Computed values

r²SCAN gives an In atom (bonded to 6 O; 3.70 Å from the defect) at interstitial H (charge -1; as H on metal; nearest metals Zn at 1.6 Å, In at 1.9 Å, Ga at 2.8 Å, In at 2.9 Å and Ga at 3.0 Å) in amorphous indium gallium zinc oxide with an atomic ratio of In:Ga:Zn = 4:1:1 (remark: not checked against measurements; a learned potential made the glass; usually not the lowest form at this charge; includes a lasting rearrangement of the glass; without the cell's charged background, about 0.2 eV higher per unit of positive charge; with the core hole its sign may differ) an initial-state chemical shift of the In 1s binding energy from its mean in the defect-free film of 0.20 eV and an initial-state In 1s core-level shift (CLS) from the same atom's binding energy in the pristine structure of 0.14 eV.

r²SCAN predicts that an In atom (bonded to 6 O; 2.67 Å from the defect) at interstitial H (charge +1; as a hydroxyl; nearest metals Zn at 2.4 Å, Ga at 2.5 Å, In at 2.7 Å, In at 2.7 Å and In at 3.0 Å) in amorphous indium gallium zinc oxide with an atomic ratio of In:Ga:Zn = 5:1:6 (remark: not checked against measurements; a learned potential made the glass; includes a lasting rearrangement of the glass; without the cell's charged background, about 0.2 eV higher per unit of positive charge; with the core hole its sign may differ) has an initial-state chemical shift of the In 1s binding energy from its mean in the defect-free film of 0.07 eV and an initial-state In 1s core-level shift (CLS) from the same atom's binding energy in the pristine structure of -0.09 eV.

r²SCAN predicts that an In atom (bonded to 5 O; 3.73 Å from the defect) at an O vacancy (charge +2; the missing O was bonded to 3 In and 1 Zn; nearest metals Zn at 2.4 Å, In at 2.4 Å, In at 2.5 Å, In at 2.7 Å and In at 2.9 Å) in amorphous indium gallium zinc oxide with an atomic ratio of In:Ga:Zn = 1:3:6 (remark: not checked against measurements; a learned potential made the glass; includes a lasting rearrangement of the glass; without the cell's charged background, about 0.2 eV higher per unit of positive charge; with the core hole its sign may differ) has an initial-state chemical shift of the In 1s binding energy from its mean in the defect-free film of -0.19 eV and an initial-state In 1s core-level shift (CLS) from the same atom's binding energy in the pristine structure of -0.07 eV.

r²SCAN predicts that an In atom (bonded to 5 O; 3.58 Å from the defect) at interstitial H (charge -1; as a hydroxyl; nearest metals In at 2.6 Å, In at 2.6 Å, Ga at 2.8 Å, Ga at 2.9 Å and In at 2.9 Å) in amorphous In-Ga oxide (In:Ga = 2:1) (remark: not checked against measurements; a learned potential made the glass; it may ionize in a larger cell; metals trap two of the electrons, and in HSE06 such forms are almost never as stable as charge +1; includes a lasting rearrangement of the glass; without the cell's charged background, about 0.2 eV higher per unit of positive charge; with the core hole its sign may differ) has an initial-state chemical shift of the In 1s binding energy from its mean in the defect-free film of -0.16 eV and an initial-state In 1s core-level shift (CLS) from the same atom's binding energy in the pristine structure of -0.08 eV.

r²SCAN gives an In atom (bonded to 6 O; 3.86 Å from the defect) at two interstitial H from a split H2 (charge 0; as one H on metal and a hydroxyl; the metals nearest to either H are Zn at 1.7 Å, Zn at 1.7 Å, Zn at 2.3 Å, Zn at 2.4 Å and Zn at 2.6 Å) in a-InZnO (In:Zn = 1:5) (remark: not checked against measurements; a learned potential made the glass; with the core hole its sign may differ) an initial-state chemical shift of the In 1s binding energy from its mean in the defect-free film of 0.20 eV and an initial-state In 1s core-level shift (CLS) from the same atom's binding energy in the pristine structure of 0.20 eV.

r²SCAN gives an In atom (bonded to 5 O and 1 H; to 5 O without the defect; 2.02 Å from the defect) at interstitial H (charge -1; as H on metal; nearest metals In at 1.8 Å, In at 2.0 Å, Ga at 3.1 Å, Ga at 3.5 Å and Ga at 3.7 Å) in a-InGaO (In:Ga = 1:1) (remark: not checked against measurements; a learned potential made the glass; usually not the lowest form at this charge; without the cell's charged background, about 0.2 eV higher per unit of positive charge; with the core hole its sign may differ) an initial-state chemical shift of the In 1s binding energy from its mean in the defect-free film of -0.27 eV and an initial-state In 1s core-level shift (CLS) from the same atom's binding energy in the pristine structure of -0.35 eV.

r²SCAN predicts that an In atom (bonded to 5 O; to 6 O without the defect; 2.35 Å from the defect) at an O vacancy holding one H (charge +1; as H on metal; the missing O was bonded to 3 In; nearest metals In at 2.0 Å, In at 2.3 Å, In at 2.3 Å, Zn at 3.0 Å and In at 3.4 Å) in amorphous In-Zn oxide (In:Zn = 5:1) (remark: not checked against measurements; a learned potential made the glass; without the cell's charged background, about 0.2 eV higher per unit of positive charge; with the core hole its sign may differ) has an initial-state chemical shift of the In 1s binding energy from its mean in the defect-free film of 0.11 eV and an initial-state In 1s core-level shift (CLS) from the same atom's binding energy in the pristine structure of 0.66 eV.

r²SCAN gives an In atom (bonded to 6 O; to 5 O without the defect; 3.51 Å from the defect) at interstitial H (charge -1; as H on metal; nearest metals Zn at 1.7 Å, In at 1.9 Å, In at 2.7 Å, In at 3.1 Å and In at 3.2 Å) in a-InZnO (In:Zn = 2:1) (remark: not checked against measurements; a learned potential made the glass; usually not the lowest form at this charge; without the cell's charged background, about 0.2 eV higher per unit of positive charge; with the core hole its sign may differ) an initial-state chemical shift of the In 1s binding energy from its mean in the defect-free film of -0.13 eV and an initial-state In 1s core-level shift (CLS) from the same atom's binding energy in the pristine structure of -0.28 eV.

r²SCAN predicts that an In atom (with a share of the trapped electrons; neighbours O at 2.23, 2.23 and 2.33 Å; nearest metal Zn at 2.84 Å; 2.91 Å from the defect) at interstitial H (charge -1; as a hydroxyl; nearest metals Ga at 2.3 Å, Ga at 2.4 Å, In at 2.8 Å, In at 2.8 Å and Zn at 2.9 Å) in amorphous indium gallium zinc oxide with an atomic ratio of In:Ga:Zn = 1:1:2 (remark: not checked against measurements; a learned potential made the glass; it may ionize in a larger cell; metals trap two of the electrons, and in HSE06 such forms are almost never as stable as charge +1; includes a lasting rearrangement of the glass; without the cell's charged background, about 0.2 eV higher per unit of positive charge; with the core hole its sign may differ) has an initial-state chemical shift of the In 1s binding energy from its mean in the defect-free film of 0.45 eV and an initial-state In 1s core-level shift (CLS) from the same atom's binding energy in the pristine structure of 0.15 eV.

r²SCAN predicts that an In atom (bonded to 5 O; 3.96 Å from the defect) at an O vacancy (charge +2; the missing O was bonded to 3 In and 1 Ga; nearest metals In at 1.9 Å, In at 2.2 Å, Ga at 2.4 Å, In at 2.6 Å and In at 3.3 Å) in a-InGaO (In:Ga = 3:1) (remark: not checked against measurements; a learned potential made the glass; without the cell's charged background, about 0.2 eV higher per unit of positive charge; with the core hole its sign may differ) has an initial-state chemical shift of the In 1s binding energy from its mean in the defect-free film of 0.34 eV and an initial-state In 1s core-level shift (CLS) from the same atom's binding energy in the pristine structure of 0.12 eV.

r²SCAN gives an In atom (bonded to 6 O; 3.88 Å from the defect) at an O vacancy holding two H (charge +2; as one H on metal and a hydroxyl; the missing O was bonded to 2 In and 2 Zn; nearest metals In at 2.1 Å, In at 2.2 Å, Zn at 2.6 Å, Zn at 3.1 Å and Zn at 3.2 Å) in amorphous indium gallium zinc oxide with an atomic ratio of In:Ga:Zn = 2:1:3 (remark: not checked against measurements; a learned potential made the glass; without the cell's charged background, about 0.2 eV higher per unit of positive charge; with the core hole its sign may differ) an initial-state chemical shift of the In 1s binding energy from its mean in the defect-free film of 0.35 eV and an initial-state In 1s core-level shift (CLS) from the same atom's binding energy in the pristine structure of 0.18 eV.

r²SCAN gives an In atom (bonded to 7 O; 3.75 Å from the defect) at an O vacancy holding one H (charge -1; as H on metal; the missing O was bonded to 3 In and 1 Zn; nearest metals Zn at 1.7 Å, In at 1.9 Å, In at 2.0 Å, In at 2.4 Å and Ga at 3.7 Å) in amorphous In-Ga-Zn oxide (In:Ga:Zn = 2:1:1) (remark: not checked against measurements; a learned potential made the glass; it may ionize in a larger cell; metals trap two of the electrons, and in HSE06 such forms are almost never as stable as charge +1; without the cell's charged background, about 0.2 eV higher per unit of positive charge; with the core hole its sign may differ) an initial-state chemical shift of the In 1s binding energy from its mean in the defect-free film of -0.23 eV and an initial-state In 1s core-level shift (CLS) from the same atom's binding energy in the pristine structure of 0.00 eV.

r²SCAN gives an In atom (neighbours O at 2.06, 2.12, 2.18, 2.31 and 2.63 Å; H at 1.76 Å; nearest metal Ga at 3.12 Å; 1.76 Å from the defect) at an O vacancy with two H 2.2 and 4.7 Å away (charge +2; as one H on metal and a hydroxyl; the missing O was bonded to 2 In, 1 Ga and 1 Zn; the metals nearest to the vacant site are Zn at 2.0 Å, Ga at 2.1 Å, In at 2.5 Å, In at 2.9 Å and Ga at 3.2 Å) in amorphous indium gallium zinc oxide with an atomic ratio of In:Ga:Zn = 1:2:1 (remark: not checked against measurements; a learned potential made the glass; without the cell's charged background, about 0.2 eV higher per unit of positive charge; with the core hole its sign may differ) an initial-state chemical shift of the In 1s binding energy from its mean in the defect-free film of 0.20 eV and an initial-state In 1s core-level shift (CLS) from the same atom's binding energy in the pristine structure of 0.28 eV.

r²SCAN predicts that an In atom (bonded to 5 O; 3.37 Å from the defect) at interstitial H (charge -1; as H on metal; nearest metals Ga at 1.7 Å, In at 1.9 Å, Ga at 2.8 Å, Ga at 3.0 Å and Ga at 3.0 Å) in amorphous indium gallium zinc oxide with an atomic ratio of In:Ga:Zn = 2:3:1 (remark: not checked against measurements; a learned potential made the glass; usually not the lowest form at this charge; without the cell's charged background, about 0.2 eV higher per unit of positive charge; with the core hole its sign may differ) has an initial-state chemical shift of the In 1s binding energy from its mean in the defect-free film of 0.13 eV and an initial-state In 1s core-level shift (CLS) from the same atom's binding energy in the pristine structure of 0.01 eV.

r²SCAN gives an In atom (bonded to 5 O; to 6 O without the defect; 3.04 Å from the defect) at interstitial H (charge -1; as a hydroxyl; nearest metals Ga at 2.7 Å, Zn at 2.7 Å, In at 2.8 Å, In at 3.0 Å and In at 3.2 Å) in amorphous indium gallium zinc oxide with an atomic ratio of In:Ga:Zn = 10:1:1 (remark: not checked against measurements; a learned potential made the glass; it may ionize in a larger cell; metals trap two of the electrons, and in HSE06 such forms are almost never as stable as charge +1; includes a lasting rearrangement of the glass; without the cell's charged background, about 0.2 eV higher per unit of positive charge; with the core hole its sign may differ) an initial-state chemical shift of the In 1s binding energy from its mean in the defect-free film of -0.45 eV and an initial-state In 1s core-level shift (CLS) from the same atom's binding energy in the pristine structure of -0.03 eV.

r²SCAN predicts that an In atom (with a share of the trapped electrons; neighbours O at 2.10, 2.14, 2.21 and 2.57 Å; nearest metal Ga at 2.67 Å; 1.56 Å from the defect) at an O vacancy with one H 2.0 Å away (charge -1; as H on metal; the missing O was bonded to 1 In and 2 Ga; the metals nearest to the vacant site are Ga at 1.5 Å, In at 1.6 Å, Ga at 2.3 Å, Ga at 3.3 Å and Zn at 3.6 Å) in amorphous indium gallium zinc oxide with an atomic ratio of In:Ga:Zn = 1:4:1 (remark: not checked against measurements; a learned potential made the glass; metals trap two of the electrons, and in HSE06 such forms are almost never as stable as charge +1; without the cell's charged background, about 0.2 eV higher per unit of positive charge; with the core hole its sign may differ) has an initial-state chemical shift of the In 1s binding energy from its mean in the defect-free film of 0.14 eV and an initial-state In 1s core-level shift (CLS) from the same atom's binding energy in the pristine structure of -0.06 eV.

r²SCAN predicts that an In atom (bonded to 5 O; to 6 O without the defect; 2.55 Å from the defect) at an O vacancy (charge +2; the missing O was bonded to 3 In and 1 Zn; nearest metals In at 2.2 Å, Zn at 2.2 Å, In at 2.5 Å, In at 2.5 Å and Zn at 3.2 Å) in a-InZnO (In:Zn = 1:2) (remark: not checked against measurements; a learned potential made the glass; includes a lasting rearrangement of the glass; without the cell's charged background, about 0.2 eV higher per unit of positive charge; with the core hole its sign may differ) has an initial-state chemical shift of the In 1s binding energy from its mean in the defect-free film of -0.05 eV and an initial-state In 1s core-level shift (CLS) from the same atom's binding energy in the pristine structure of 0.14 eV.

r²SCAN gives an In atom (bonded to 5 O; 2.18 Å from the defect) at an O vacancy holding one H (charge -1; as H on metal; the missing O was bonded to 4 In; nearest metals In at 1.7 Å, In at 1.8 Å, In at 2.2 Å, In at 2.4 Å and Zn at 3.2 Å) in amorphous indium gallium zinc oxide with an atomic ratio of In:Ga:Zn = 5:1:3 (remark: not checked against measurements; a learned potential made the glass; it may ionize in a larger cell; metals trap two of the electrons, and in HSE06 such forms are almost never as stable as charge +1; without the cell's charged background, about 0.2 eV higher per unit of positive charge; with the core hole its sign may differ) an initial-state chemical shift of the In 1s binding energy from its mean in the defect-free film of 0.09 eV and an initial-state In 1s core-level shift (CLS) from the same atom's binding energy in the pristine structure of 0.16 eV.

r²SCAN gives an In atom (bonded to 6 O; 3.71 Å from the defect) (the lower in shift of 2 such) at an O vacancy holding one H (charge -1; as H on metal; the missing O was bonded to 2 In, 1 Ga and 1 Zn; nearest metals Zn at 2.0 Å, Ga at 2.1 Å, In at 2.3 Å, In at 2.5 Å and In at 3.2 Å) in amorphous indium gallium zinc oxide with an atomic ratio of In:Ga:Zn = 3:1:1 (remark: not checked against measurements; a learned potential made the glass; it may ionize in a larger cell; metals trap two of the electrons, and in HSE06 such forms are almost never as stable as charge +1; without the cell's charged background, about 0.2 eV higher per unit of positive charge; with the core hole its sign may differ) an initial-state chemical shift of the In 1s binding energy from its mean in the defect-free film of -0.32 eV and an initial-state In 1s core-level shift (CLS) from the same atom's binding energy in the pristine structure of -0.10 eV.

r²SCAN gives an In atom (bonded to 6 O; 3.67 Å from the defect) at an O vacancy (charge +2; the missing O was bonded to 2 In and 2 Zn; nearest metals Zn at 2.1 Å, In at 2.3 Å, Zn at 2.5 Å, In at 3.0 Å and In at 3.6 Å) in a-InZnO (In:Zn = 1:1) (remark: not checked against measurements; a learned potential made the glass; includes a lasting rearrangement of the glass; without the cell's charged background, about 0.2 eV higher per unit of positive charge; with the core hole its sign may differ) an initial-state chemical shift of the In 1s binding energy from its mean in the defect-free film of 0.28 eV and an initial-state In 1s core-level shift (CLS) from the same atom's binding energy in the pristine structure of -0.22 eV.

r²SCAN gives an In atom (bonded to 6 O; to 5 O without the defect; 3.64 Å from the defect) at interstitial H (charge -1; as H on metal; nearest metals Ga at 1.7 Å, In at 1.9 Å, Ga at 3.0 Å, Ga at 3.3 Å and In at 3.3 Å) in a-InGaO (In:Ga = 1:2) (remark: not checked against measurements; a learned potential made the glass; usually not the lowest form at this charge; without the cell's charged background, about 0.2 eV higher per unit of positive charge; with the core hole its sign may differ) an initial-state chemical shift of the In 1s binding energy from its mean in the defect-free film of -0.05 eV and an initial-state In 1s core-level shift (CLS) from the same atom's binding energy in the pristine structure of -0.34 eV.